Simulation summary

Task: estimate the r2SCAN meta-GGA result for ZrPd2Si2 in Cmc21.
Answer: mean ε2 over 800–2500 nm (interband only, no Drude term) 37

Task: estimate the r2SCAN meta-GGA result for TaRuIrGa in I-4m2.
Answer: mean ε2 over 800–2500 nm (interband only, no Drude term) 4.8

Q: What does r2SCAN meta-GGA give for Sc2ZnGa3 in P3m1?
A: The mean ε2 over 800–2500 nm (interband only, no Drude term) is 27.

Task: estimate the r2SCAN meta-GGA result for Ti4SnC2As in P-6m2.
Answer: mean ε2 over 800–2500 nm (interband only, no Drude term) 34

Q: What does r2SCAN meta-GGA give for Ti2AgAl in P4/mmm?
A: The mean ε2 over 800–2500 nm (interband only, no Drude term) is 28.

Q: What does r2SCAN meta-GGA give for LaCu4Au8 in I4/mmm?
A: The mean ε2 over 800–2500 nm (interband only, no Drude term) is 55.

Task: estimate the r2SCAN meta-GGA result for CaY4Zn5 in P4/mmm.
Answer: mean ε2 over 800–2500 nm (interband only, no Drude term) 20

Q: What does r2SCAN meta-GGA give for ScZr4Ru5 in P4/mmm?
A: The mean ε2 over 800–2500 nm (interband only, no Drude term) is 24.